Al(N(CH₃)₂)(Cp)* → Al(Cp)* + N(CH₃)₂* on Al/Rh-terminated RhAl(110) by r2SCAN+rVV10//rev-vdW-DF2 (remark: the same calculation in rev-vdW-DF2 missed its lab check) => activation energy (Ea) relative to the adsorbed reactant state 0.54 eV